Simulation summary

Formula, Symmetry, Case, Method, Remark, Result
BP3N6, P1, -, hybrid DFT (HSE06), -, theoretical energy gap 5.40 eV
niobium molybdenum telluride Nb2MoTe4, "Cm, #8", -, r2SCAN+rVV10, the magnetic order is undecided, highest magnetic moment on any atom 0.12 Bohr magnetons; magnetisation μ0M 0.01 T; absolute DOS spin polarization at EF 17 %; ferromagnetic stabilization energy relative to the lowest competing magnetic order 1 meV per magnetic atom
P3O6F3, "R3m, #160", -, r2SCAN+rVV10, -, total magnetic moment per atom 0.00 μB/atom
chalcopyrite magnesium germanium phosphide, -, -, r2SCAN+rVV10, -, bulk modulus B 73 GPa
Hf3O5(O2), P21/c, -, r2SCAN+rVV10, -, formation energy from the elements -3.34 eV atom⁻¹
barium monoferrite, "Cc, #9", -, r2SCAN+U, -, bulk modulus B 98 GPa
titanium ruthenium oxide TiRuO4, "I41/a, #88", -, DFT (r2SCAN), -, density 5.60 g/cm³; atomisation energy per atom 5.94 eV atom⁻¹
Sr2Y2CP2, "I4/mmm, #139", -, DFT (r2SCAN), -, density 4.06 g/cm³; signed distance to the hull of all other phases (positive above) 53 meV/atom; atomisation energy per atom 4.82 eV atom⁻¹; density of states at the Fermi level 0.04 per eV per atom
strontium hafnium selenide(001), "Cmcm, #63", -, r2SCAN+rVV10, -, γ_surf 0.75 J/m²
Li3NiScVMo2O8, C222, -, r2SCAN+U, -, density 5.24 g/cm³
lutetium zinc oxide Lu2ZnO4, "Imm2, #44", -, DFT (r2SCAN), -, total magnetic moment per atom 0.00 μB/atom
ScSnO2, R-3m, -, DFT (r2SCAN), -, volume per atom 14.9 Å^3/atom
ordered Ge0.75Si0.25O2, "Cmmm, #65", -, Slack's formula on r2SCAN's elastic constants, -, phonon thermal conductivity at T = 300 K (Slack model) 35.7 W/mK
cesium cobalt iron telluride Cs2Co3FeTe4, "P1, #1", -, DFT (r2SCAN), -, total magnetic moment per atom 0.00 μB/atom
ScSnSbS5, "Pnma, #62", -, r2SCAN+rVV10, -, density 3.85 g/cm³; signed distance to the hull of all other phases (positive above) 38 meV/atom; atomisation energy per atom 4.18 eV atom⁻¹
Y2Mg4C3Se, "R-3m, #166", -, DFT (r2SCAN), -, volume per atom 18.2 Å^3/atom
Ba2Zn4Mn2As2Te5, "I-4m2, #119", -, r2SCAN+rVV10, -, volume per atom 27.9 Å^3/atom
LaScN2, P4/nmm, -, DFT (r2SCAN), -, total magnetic moment per atom 0.00 μB/atom
AgNiPS4, P21/m, -, r2SCAN+rVV10, -, highest magnetic moment on any atom 1.40 Bohr magnetons; magnetisation μ0M 0.00 T; ferromagnetic stabilization energy relative to the lowest competing magnetic order -20.5 meV per magnetic atom
tantalum palladium germanide TaPd2Ge3, "Cmcm, #63", -, DFT (r2SCAN), -, total magnetic moment per atom 0.00 μB/atom
indium tin oxide In2SnO4, "P21/c, #14", -, r2SCAN+rVV10, -, volume per atom 14.5 Å^3/atom
ZrNb3Fe8 intermetallic, "P-4m2, #115", (100) surface plane, DFT (r2SCAN), -, γ_surf 2.60 J/m²
barium cobalt germanide BaCo2Ge2, "I4/mmm, #139", -, DFT (r2SCAN), -, shear modulus G 36 GPa; modulus of elasticity in tension 90 GPa
Th2MnCoC2H2, "P42/mnm, #136", -, DFT (r2SCAN), -, signed distance to the hull of all other phases (positive above) 107 meV/atom; density of states at the Fermi level 0.25 per eV per atom